First-principles data

crystal  space group  system  theory  remark  result  measured
Pd2GeSi  Pmc21  -  PET-MAD-S 1.6 (machine-learned potential)  -  formation energy -0.4 eV per atom  -
W$_2$S$_3$Se  P-6m2, No. 187  neutral W-site vacancy (V$_{W}$) (site 2 of 3), simulation box of 36 atoms  GFN1-xTB (tight binding)  -  calculated gap between filled and empty levels 0.000 eV  -
cubic Y2O3  Ia-3  neutral Y vacancy (site 2 of 2), 40-atom cell  r2SCAN+D3(BJ)  -  calculated widest gap near the Fermi level 4.455 eV; calculated gap between filled and empty levels 0.019 eV  undoped Y2O3 (Ia-3): band gap 5.6 eV (approximate value)
ZrTi$_2$SSe$_5$  P3m1, No. 156  neutral Se interstitial (Se$_{i}$), simulation box of 36 atoms  LDA  doubtful  density of states within about 0.4 eV of the Fermi level 0.357 states/eV per atom  -